DFT results

OFR2 predicts that Na$_{2}$LaBiTe$_{2}$S$_{2}$ in P2/m, monoclinic (remark: doubtful: the cell and its end members may not have kept one structure) has an enthalpy of mixing ΔH$_{mix}$ from the P2/m end members Na$_{2}$LaBiTe$_{4}$ and Na$_{2}$LaBiS$_{4}$ of 30.66 meV per atom.